Calculated properties

Cu3Mn3S8 in R-3m by DFT-r2SCAN => site moments (Mn) 3.21 μB